DFT results

Task: estimate the HISS result for interstitial H near the interface of Al2O3 on GaN(0001) (4.6 Å into the amorphous Al2O3 from interface 2, the N face, (000-1), of GaN against Al2O3, bonded to 1 O at charge +1, bonded to 1 Al at charge -1) (remark: one site in one model; a metastable level in HSE06; the same calculation in HSE06 missed its lab check).
Answer: 0/-1 CTL relative to the GaN VBM 1.54 eV

Task: estimate the HSE result for an O vacancy in the near-interface region of SiO2 on polar-face GaN (GaN(000-1)/a-SiO2, N face, interface 2, 5.9 Å into a-SiO2, site coordinated by 2 Si) (remark: one site in one model; a metastable level; includes a wider rearrangement of the stack; not converged with the cell's size; this method missed its lab check).
Answer: +2/+1 CTL relative to the GaN VBM 2.65 eV, (+2/+1) charge transition level below the CBM of GaN 0.56 eV, E(+2/+1) − E_V, with E_V of amorphous SiO2 3.68 eV, thermodynamic transition level (+2/+1), energy below the conduction band minimum of amorphous SiO2 3.80 eV, +1/0 CTL relative to the GaN VBM 1.81 eV and (+1/0) charge transition level below the CBM of GaN 1.40 eV

Q: What does HISS give for interstitial H near the interface of pseudomorphic Al0.25Ga0.75N on GaN(0001) (2.7 Å into the GaN from interface 1, the Ga face, (0001), of GaN against Al0.25Ga0.75N, bonded to 1 N at charge +1, bonded to 3 Ga at charge -1) (remark: one site in one model; its depth differs with its charge; the same calculation in HSE06 missed its lab check)?
A: The +1/-1 CTL relative to the GaN VBM is 3.36 eV.

Task: estimate the HISS result for an N vacancy near the interface of Si3N4 on the polar faces of GaN (6.0 Å into the GaN from interface 2, the N face, (000-1), of GaN against Si3N4, at a site bonded to 4 Ga) (remark: one site in one model; the same calculation in HSE06 missed its lab check).
Answer: +3/+1 CTL relative to the GaN VBM 0.72 eV, +1/0 CTL relative to the GaN VBM 3.59 eV and 0/-1 CTL relative to the GaN VBM 3.69 eV